First-principles data

| Crystal | Functional | Remark | Energy of the substitutional N above the most stable state of N there [eV] | Energy of the interstitial N above the most stable state of N there [eV] |
|---|---|---|---|---|
| bulk diffusion of N in Ir | rev-vdW-DF2 | the same calculation in r2SCAN missed its lab check | 0.94 | 0.00 |